First-principles data

magnesium diselenite (Pbcn), neutral Mg self-interstitial, 32-atom cell, from the pure elements
functional: DFT (PBEsol)
ΔEf: -1.6 eV

GeN8Si5 (R-3m), neutral Si-site vacancy (4-fold site), 28-atom cell, from the pure elements
functional: MACE-MPA-0+D3(BJ) (machine-learned potential)
ΔEf: 8.7 eV

Pd3Ga7 (Im-3m), neutral Ga vacancy (4-fold site), 40-atom cell, Ga-rich
functional: SevenNet-l3i5 (machine-learned potential)
ΔEf: 0.8 eV

Al5Ga3Sb8 (Cm), neutral Al-site vacancy (site 3 of 4), 32-atom cell, from the pure elements
functional: DFT (r2SCAN)
remark: doubtful
ΔEf: 2.7 eV